Computed values

When polar orthorhombic (Pca21) Hf0.5Zr0.5O2 ((011) film at +1% biaxial strain, one quasi-random Hf16Zr16O64 cell, uniform polarization reversal through the tetragonal structure) is calculated with DFT-LDA (remark: not checked against measurements), the barrier height for polarization switching is 63.9 meV per formula unit and the ferroelectric polarization P<sub>s</sub> along c, half of the total reversal 2P_s is 54.5 μC/cm². We ran r2SCAN-D4/SMD//B3LYP-D4 on the cleavage of the Sn–O bond by aqueous HF<sub>2</sub>⁻ in the Sn(OH)<sub>3</sub>-OSn(OH)<sub>3</sub> cluster model of SnO<sub>2</sub> (explicit solvation by 2 further H2O, 1 mol dm⁻³ etchant, mechanism in which the metal first coordinates the new ligand) (remark: this method missed its lab check; includes the metal's uptake of water; the metal may hold too few waters; forms with a further bridge, which can be much lower, were left out) and found that its ΔG(separated reactants → reactant complex) at 25 °C is -52.9 kJ/mol, its Gibbs free energy of the first transition state (Sn-F bond formation and H transfer) relative to the separated reactants at 25 °C is -41.2 kJ/mol, its Gibbs free energy of the first intermediate (bond intact, new non-water ligand on the metal) relative to the separated reactants at 25 °C is -109.3 kJ/mol, its ΔG(separated reactants → transition state 2) for forming the Sn–F bond at 25 °C is -93.9 kJ/mol, its relative free energy of the bond-intact second intermediate bearing a new non-aqua ligand on the metal (25 °C, sum of isolated reactants set to zero) is -158.4 kJ/mol and its relative Gibbs energy of TS3 (Sn-O scission, 25 °C, separated reactants = 0) is -101.5 kJ/mol.